Computed values

compound, system, theory, remark, ΔΔE_ads vs. clean surface (positive = weaker binding) [eV]
Mo((CH3)3CN)2Cl2 adsorbed on Mo(110) precovered with 11.4 H per nm², 1.75 nm² cell, rev-vdW-DF2, this method missed its lab check on clean surfaces; an adsorbed state may be short-lived; it may split as it lands, 1.30
CH3O adsorbed on Rh(111) precovered with 1.9 (EtCp) per nm², 1.57 nm² cell, rev-vdW-DF2, this method missed its lab check on clean surfaces; the clean surface's cell may differ in width, 0.17
"adsorbed H atom on CO-precovered Ru(10-15), CO precoverage 5.9 × 10¹⁴ cm⁻²", 1.69 nm² surface supercell, RPBE//rev-vdW-DF2, the same calculation in rev-vdW-DF2 missed its lab check on clean surfaces; the clean surface's cell may differ in width, 0.10